crystal; symmetry; case; theory; result
Au3CuSn4; C2/m; biaxial ε_∥ = -3%, (001) plane; PBE; "a 12.91 Å; b-axis lattice constant 4.254 Å; lattice parameter c 7.707 Å; ρ_calc 10.56 g/cm³; mean nearest-neighbour (NN) spacing 2.718 Å; shortest center-to-vertex distance in the Cu coordination polyhedron 2.610 Å"
ordered Ga0.75Al0.25P; Cm; biaxial ε_∥ = +1%, (010) plane; r2SCAN; "a 12.92 Å; b-axis lattice constant 3.839 Å; lattice parameter c 6.748 Å; ρ_calc 3.628 g/cm³; mean nearest-neighbour (NN) spacing 2.368 Å; shortest center-to-vertex distance in the Ga coordination polyhedron 2.368 Å"